We ran PBEsol on S substituting for O (next to 1 Ga and 3 Sn) in CuSn2GaO4 (C2/m) (1 in 16) and found that its substitution energy is 3.2 eV. We ran HSE06 on a Cd_In center (site 2 of 2) in Mg12PtIn3 (P4/mmm) (substitution level 1/6) (remark: doubtful: it includes the strain energy of another functional's geometry) and found that its substitution energy is 0.2 eV.